At the HSE06 hybrid DFT level, a titanium atom occupying a hafnium lattice site neighboring a lithium interstitial (Ti_{Hf}–Li_{i}) in monoclinic HfO2 (total spin moment of 0 μB in the +1 charge state and 1 μB in the 0 charge state) (remark: the host also self-traps holes; such values missed their lab check) shows an emission width at 0 K (hole capture at charge 0) of 0.50 eV.
According to HSE06 hybrid DFT, a silicon-site vacancy neighboring an oxygen interstitial (V_{Si}–O_{i}) in 4H-SiC (P63mc, no. 186) (Si site with quasi-cubic stacking, spin magnetic moments of 1 μB in the -1 charge state and 0 μB in the -2 charge state, with the -1 state in a metastable atomic configuration) (remark: the same atoms are lower as another defect; such values missed their lab check) has an emission width at 0 K (hole capture at charge -2) of 0.40 eV.
According to r2SCAN meta-GGA, a technetium atom occupying an aluminum lattice site (Tc_{Al}) in sapphire (Al2O3) (total spin moment of 2 μB in the +2 charge state and 3 μB in the +1 charge state) (remark: such values missed their lab check) has an emission width at 0 K (electron capture at charge +2) of 0.73 eV.
At the DD-r2SCAN level, Pt on Ga's site in zinc-blende GaP (F-43m) (net spin 2 μB at charge +1 and 3 μB at charge 0) (remark: the spin is unsure; such values missed their lab check) shows an emission width at 0 K (electron capture at charge +1) of 0.14 eV and an emission width at 0 K (hole capture at charge 0) of 0.12 eV.
At the DD-r2SCAN level, an oxygen-site vacancy (V_{O}) in MgO (total spin moment of 0 μB in the +2 charge state and 1 μB in the +1 charge state) (remark: such values missed their lab check) shows an emission width at 0 K (electron capture at charge +2) of 0.71 eV and an emission width at 0 K (hole capture at charge +1) of 0.70 eV.
According to DD-r2SCAN, Mg on Al's site next to interstitial H in wurtzite AlN (P63mc) (net spin 1 μB at charge -1 and 0 μB at charge -2) (remark: one charge is never the lowest (negative U); the pair isn't bound at some charges; such values missed their lab check) has an emission width at 0 K (electron capture at charge -1) of 0.84 eV and an emission width at 0 K (hole capture at charge -2) of 0.66 eV.
According to HISS, Ti on Si's site next to a vacancy of N in β-Si3N4 (P63/m) (on the N site with 3 Si neighbours at a mean 1.74 Å, net spin 0 μB at charge -1 and 1 μB at charge -2, in a metastable form at charge -1) (remark: such values missed their lab check) has an emission width at 0 K (electron capture at charge -1) of 0.55 eV and an emission width at 0 K (hole capture at charge -2) of 0.55 eV.
According to HISS, a nickel atom occupying a lanthanum lattice site (Ni_{La}) in hexagonal La2O3 (P-3m1, no. 164) (spin-polarized, total moment 2 μB at charge state -1 and 1 μB at charge state -2, not the lowest-energy structure but a metastable one at charge state -1) (remark: it has rearranged away from the named sites; such values missed their lab check) has an emission width at 0 K (electron capture at charge -1) of 0.49 eV.
At the HSE06 hybrid DFT level, a bismuth atom occupying a zirconium lattice site (Bi_{Zr}) in monoclinic ZrO2 (total spin moment of 1 μB in the 0 charge state and 0 μB in the -1 charge state) (remark: one charge is never the lowest (negative U); such values missed their lab check) shows an emission width at 0 K (electron capture at charge 0) of 0.59 eV.
According to HSE06 hybrid DFT, a rhodium atom occupying a hafnium lattice site (Rh_{Hf}) in HfZrO4 (Pc, no. 7) (spin-polarized, total moment 1 μB at charge state -2 and 0 μB at charge state -3, not the lowest-energy structure but a metastable one at charge state -2) (remark: such values missed their lab check) has an emission width at 0 K (electron capture at charge -2) of 0.52 eV.
According to DD-r2SCAN, a magnesium atom occupying a zinc lattice site neighboring a nitrogen atom occupying an oxygen lattice site (Mg_{Zn}–N_{O}) in InGaZnO4 (P2/m, no. 10) (cation-ordered structure, O site coordinated by 2 Ga + 2 Zn, average distance 1.99 Å, total magnetic moment 2 μB for q = +3 and 1 μB for q = +2, metastable configuration for q = +3) (remark: one charge is never the lowest (negative U); the pair isn't bound at some charges; such values missed their lab check) has an emission width at 0 K (electron capture at charge +3) of 0.59 eV.
At the DD-r2SCAN level, a beryllium atom occupying a gallium lattice site (Be_{Ga}) in beta-Ga2O3 (Ga site type: 4 × O at mean 1.84 Å, spin polarization 1 μB at q = 0 and 0 μB at q = -1) (remark: such values missed their lab check) shows an emission width at 0 K (electron capture at charge 0) of 0.62 eV.
At the HISS level, a magnesium atom occupying a gallium lattice site neighboring a gallium-site vacancy (Mg_{Ga}–V_{Ga}) in GaN (total spin moment of 1 μB in the +1 charge state and 0 μB in the 0 charge state) (remark: such values missed their lab check) shows an emission width at 0 K (electron capture at charge +1) of 0.45 eV and an emission width at 0 K (hole capture at charge 0) of 0.43 eV.